Task: estimate the rev-vdW-DF2//r2SCAN+rVV10 result for AlMe2Cl adsorbed on α-cristobalite SiO2(101) with 4.9 Cl per nm² (adsorbed as the whole molecule, 0.61 per square nanometre) (remark: not checked against measurements; at best metastable, as a reacted form is lower in r2SCAN+rVV10).
Answer: E_ads (vs. ½ [AlMe2Cl]2) 0.24 eV

Task: estimate the PBE0-D3(BJ)//ωB97X-D3(BJ) result for gaseous MoCl2(NH2)⁺ (triplet, cation of: amidodichloromolybdenum) (remark: the singlet is spin-contaminated, so the true gap is probably about twice this).
Answer: singlet–triplet electronic energy gap (ES − ET) 0.31 eV

Q: What does PBE0-D3(BJ)//ωB97X-D3(BJ) give for the reactant-side complex along the gas-phase abstraction path from MoO2Br2 + SiCl3 to MoO2Br + SiBrCl3 (S = 1/2) (remark: not checked against measurements)?
A: The ΔH(298 K) relative to separated reactants is -22.4 kJ/mol.

Task: estimate the r2SCAN+rVV10 result for a single Ag adatom on Ag(100) (remark: this method missed its lab check on metal adatoms).
Answer: adsorption energy referenced to the isolated gas-phase atom (negative if bound) -2.579 eV